{"formula": "AgMg₂AlTe₄", "sg": "I-42m", "xc": "r²SCAN", "E_f [eV atom⁻¹]": -0.74}
{"formula": "CuTiF₆", "sg": "P-1", "xc": "r2SCAN+rVV10", "E_f [eV atom⁻¹]": -3.00}
{"formula": "Cu2HfSe3", "sg": "C2/m", "xc": "r²SCAN", "E_f [eV atom⁻¹]": -0.86}
{"formula": "Pd₂Al₅", "sg": "P6₃/mmc", "xc": "r²SCAN", "E_f [eV atom⁻¹]": -0.51}
{"formula": "HfP", "sg": "Fm-3m", "xc": "r²SCAN", "E_f [eV atom⁻¹]": -1.36}
{"formula": "CuW₂₃N₄₈", "sg": "C222", "xc": "r²SCAN", "E_f [eV atom⁻¹]": -0.17}
{"formula": "GaAsSe₃", "sg": "Cmc2₁", "xc": "rev-vdW-DF2", "E_f [eV atom⁻¹]": -0.28}
{"formula": "Na₂MgBr₄", "sg": "I4/mmm", "xc": "r2SCAN+rVV10", "E_f [eV atom⁻¹]": -1.61}